DFT results

compound & space group & functional & real part of the relative permittivity at 633 nm & imaginary part of the dielectric constant at a wavelength of 633 nm \\
\hline
AsSbSn$_{4}$Te$_{2}$ & P2/m, #10 & r2SCAN+rVV10 & -20 & 31 \\
Zr2O & Pnnm & DFT-r2SCAN & 3.8 & 15 \\
Au$_{2}$In$_{3}$La$_{2}$ & C2/m, #12 & DFT-r2SCAN & -5.9 & 19 \\
C$_{2}$TaV$_{2}$ & R-3m, #166 & DFT-r2SCAN & 1.8 & 22 \\
Pd$_{2}$Te$_{3}$ & R-3c, #167 & r2SCAN+rVV10 & -4.3 & 21 \\
HfNbNi$_{6}$ & P-6m2, #187 & DFT-r2SCAN & 11 & 40 \\
Ag$_{4}$Ba$_{2}$Ga$_{3}$Mg & P-4m2, #115 & DFT-r2SCAN & -10 & 13 \\
C14 Co$_{2}$Mg & P6$_{3}$/mmc, #194 & DFT-r2SCAN & -8.7 & 16 \\
LaAgGa2Al4 & P4/mmm & DFT-r2SCAN & 1.9 & 20 \\
Au$_{3}$Cu$_{4}$Pd$_{4}$ & Immm, #71 & DFT-r2SCAN & -9.0 & 15 \\
Ge$_{2}$Sn$_{2}$Sr$_{3}$ & Immm, #71 & DFT-r2SCAN & 7.3 & 8.2 \\
Y5Ni2Si & I4/mcm & DFT-r2SCAN & -3.3 & 18 \\
Ca$_{3}$InO & P6$_{3}$/mmc, #194 & DFT-r2SCAN & 5.1 & 20 \\
VMnAlC & P-3m1 & DFT-r2SCAN & 8.9 & 20 \\
Ga$_{5}$PtRh$_{4}$ & P4/mmm, #123 & DFT-r2SCAN & 0.67 & 12 \\
CoMn$_{4}$Ru & Cmmm, #65 & DFT-r2SCAN & 2.5 & 33 \\
Au$_{7}$Ge$_{2}$In$_{2}$ & C2/m, #12 & DFT-r2SCAN & -19 & 28 \\
Mg2Au2Ga3 & C2/m & DFT-r2SCAN & -12 & 26 \\
CRuZr & P-62m, #189 & DFT-r2SCAN & 19 & 19 \\
ZrCoPdIn & F-43m & DFT-r2SCAN & 7.0 & 16 \\
Ba2PtZn7 & P-4m2 & DFT-r2SCAN & -10 & 14 \\
GeRuSc & P-62m, #189 & DFT-r2SCAN & 4.7 & 22 \\
CrFeIr$_{2}$ & Pmmm, #47 & DFT-r2SCAN & -2.8 & 41 \\
IrNiTaZn & F-43m, #216 & DFT-r2SCAN & 13 & 22 \\